First-principles data

Compound; Symmetry; Method; Result; lab value
tetragonal MnSc; No. 123; DFT-r2SCAN; "calculated density 4.27 g/cm³; cohesive energy per atom 3.68 eV per atom; electronic DOS g(E_F) 0.765 per eV per atom"; -
orthorhombic Mn2Na3P3; No. 51; DFT-r2SCAN; "calculated density 2.93 g/cm³; signed distance to the hull of all other phases (positive above) 141 meV per atom; cohesive energy per atom 3.00 eV per atom"; -
tetragonal Ag3Co3Y; No. 129; DFT-r2SCAN; "calculated density 8.59 g/cm³; signed distance to the hull of all other phases (positive above) 72 meV per atom; cohesive energy per atom 3.92 eV per atom; electronic DOS g(E_F) 0.51 per eV per atom"; -
tetragonal Cr3NZn; No. 115; DFT-r2SCAN; "calculated density 6.24 g/cm³; signed distance to the hull of all other phases (positive above) 73 meV per atom; cohesive energy per atom 3.65 eV per atom; electronic DOS g(E_F) 0.29 per eV per atom"; -
monoclinic Al2Si2Zn; No. 12; DFT-r2SCAN; "calculated density 3.34 g/cm³; signed distance to the hull of all other phases (positive above) 47 meV per atom; cohesive energy per atom 3.55 eV per atom; electronic DOS g(E_F) 0.21 per eV per atom"; -
monoclinic GeO6Zr2; No. 14; DFT-r2SCAN; "calculated density 6.00 g/cm³; cohesive energy per atom 6.69 eV per atom"; -
SrMnF6; R-3; DFT-r2SCAN; "calculated density 4.37 g/cm³; signed distance to the hull of all other phases (positive above) -138 meV per atom; cohesive energy per atom 4.62 eV per atom"; SrMnF6 (BaGeF6 type, R-3m): density = 4.43 g/cm³ (powder, X-ray density)
orthorhombic B4NiRh4Y2; No. 69; DFT-r2SCAN; "calculated density 8.05 g/cm³; signed distance to the hull of all other phases (positive above) 25 meV per atom; cohesive energy per atom 6.12 eV per atom; electronic DOS g(E_F) 0.37 per eV per atom"; -
InOsO4; P-421m; DFT-r2SCAN; "calculated density 8.64 g/cm³; signed distance to the hull of all other phases (positive above) 7 meV per atom; cohesive energy per atom 5.05 eV per atom"; -
cubic BaFe2Hg3O12Os2; No. 201; r2SCAN+rVV10; "calculated density 9.98 g/cm³; signed distance to the hull of all other phases (positive above) 61 meV per atom; cohesive energy per atom 4.58 eV per atom"; -
orthorhombic GeO4Ta; No. 19; DFT-r2SCAN; "calculated density 5.85 g/cm³; signed distance to the hull of all other phases (positive above) 79 meV per atom; cohesive energy per atom 6.27 eV per atom"; -
monoclinic GeNaO5Ru; No. 15; DFT-r2SCAN; "calculated density 4.81 g/cm³; signed distance to the hull of all other phases (positive above) 6 meV per atom; cohesive energy per atom 4.74 eV per atom"; -